First-principles data

rhombohedral Pd6PtGe2 in No. 166 was studied in r2SCAN, where its colour CIELAB (L*) equals 82, its colour CIELAB (a*) equals 1, its colour CIELAB (b*) equals 4 and its colour CIELAB (C*) equals 4. rhombohedral CoPdSn4 in No. 166 was studied in r2SCAN, where its colour CIELAB (L*) equals 78, its colour CIELAB (a*) equals 8, its colour CIELAB (b*) equals -2 and its colour CIELAB (C*) equals 8. Within r²SCAN+rVV10, Y8Sn3BiTe4 in R-3m is found to have a colour CIELAB (L*) of 68, a colour CIELAB (a*) of 0.00, a colour CIELAB (b*) of 4 and a colour CIELAB (C*) of 4. tetragonal Ca2PdSn2 in No. 127 was studied in r2SCAN, where its colour CIELAB (L*) equals 78, its colour CIELAB (a*) equals 4, its colour CIELAB (b*) equals 2 and its colour CIELAB (C*) equals 4. monoclinic BaGaBi2 in No. 15 was studied in r²SCAN+rVV10, where its colour CIELAB (L*) equals 78, its colour CIELAB (a*) equals -2, its colour CIELAB (b*) equals -1 and its colour CIELAB (C*) equals 3. Sr3Cu2P4 in C2/m was studied in r2SCAN, where its colour CIELAB (L*) equals 67, its colour CIELAB (a*) equals 1, its colour CIELAB (b*) equals -3 and its colour CIELAB (C*) equals 3. ScPd2AuZn2 in P-3m1 was studied in r2SCAN, where its colour CIELAB (L*) equals 75, its colour CIELAB (a*) equals 4, its colour CIELAB (b*) equals 6 and its colour CIELAB (C*) equals 7. Within r2SCAN, Ba2CaAu3Sn4 in P-4m2 is found to have a colour CIELAB (L*) of 76, a colour CIELAB (a*) of 2, a colour CIELAB (b*) of 3 and a colour CIELAB (C*) of 3. Within r2SCAN, orthorhombic SrPtZn2Sn in No. 44 is found to have a colour CIELAB (L*) of 86, a colour CIELAB (a*) of -1, a colour CIELAB (b*) of 8 and a colour CIELAB (C*) of 8. tetragonal Nb5Te4 in No. 87 was studied in r2SCAN, where its colour CIELAB (L*) equals 75, its colour CIELAB (a*) equals 0.00, its colour CIELAB (b*) equals 5 and its colour CIELAB (C*) equals 5. rhombohedral In3Sn3Se8 in No. 166 was studied in r²SCAN+rVV10, where its colour CIELAB (L*) equals 64, its colour CIELAB (a*) equals -3, its colour CIELAB (b*) equals -4 and its colour CIELAB (C*) equals 5. tetragonal YNb2Pd9 in No. 139 was studied in r2SCAN, where its colour CIELAB (L*) equals 80, its colour CIELAB (a*) equals -1, its colour CIELAB (b*) equals -1 and its colour CIELAB (C*) equals 1. Sr3In11 in Immm was studied in r2SCAN, where its colour CIELAB (L*) equals 85, its colour CIELAB (a*) equals -2, its colour CIELAB (b*) equals -2 and its colour CIELAB (C*) equals 2. Within r2SCAN, Y2Ni3CuP4 in P-4m2 is found to have a colour CIELAB (L*) of 75, a colour CIELAB (a*) of -1, a colour CIELAB (b*) of -1 and a colour CIELAB (C*) of 1. Within r2SCAN, tetragonal CsMn2P2 in No. 139 is found to have a colour CIELAB (L*) of 61, a colour CIELAB (a*) of 11, a colour CIELAB (b*) of 5 and a colour CIELAB (C*) of 12. Within r2SCAN, rhombohedral Ti3IrSe6 in No. 148 is found to have a colour CIELAB (L*) of 67, a colour CIELAB (a*) of 2, a colour CIELAB (b*) of 0.00 and a colour CIELAB (C*) of 2. tetragonal BaAu2ZnAl in No. 119 was studied in r2SCAN, where its colour CIELAB (L*) equals 84, its colour CIELAB (a*) equals 1, its colour CIELAB (b*) equals 0.00 and its colour CIELAB (C*) equals 1. tetragonal LaPt2Si2 in No. 129 was studied in r2SCAN, where its colour CIELAB (L*) equals 72, its colour CIELAB (a*) equals 4, its colour CIELAB (b*) equals 4 and its colour CIELAB (C*) equals 6. Within r2SCAN, rhombohedral Mn3Co3Si2 in No. 160 is found to have a colour CIELAB (L*) of 76, a colour CIELAB (a*) of -4, a colour CIELAB (b*) of 4 and a colour CIELAB (C*) of 5. Within r2SCAN, orthorhombic Mo3Rh4 in No. 71 is found to have a colour CIELAB (L*) of 86, a colour CIELAB (a*) of 0.00, a colour CIELAB (b*) of 0.00 and a colour CIELAB (C*) of 0.00. triclinic Ti3NbIr in No. 2 was studied in r2SCAN, where its colour CIELAB (L*) equals 81, its colour CIELAB (a*) equals -1, its colour CIELAB (b*) equals 5 and its colour CIELAB (C*) equals 5. Within r2SCAN, orthorhombic La3Pd4Cu4 in No. 71 is found to have a colour CIELAB (L*) of 76, a colour CIELAB (a*) of 1, a colour CIELAB (b*) of 5 and a colour CIELAB (C*) of 5. orthorhombic DyNiAl2 in No. 63 was studied in r2SCAN, where its colour CIELAB (L*) equals 78, its colour CIELAB (a*) equals -1, its colour CIELAB (b*) equals 2 and its colour CIELAB (C*) equals 3. Within r2SCAN, tetragonal La2Sc2O in No. 123 is found to have a colour CIELAB (L*) of 79, a colour CIELAB (a*) of 4, a colour CIELAB (b*) of 1 and a colour CIELAB (C*) of 4.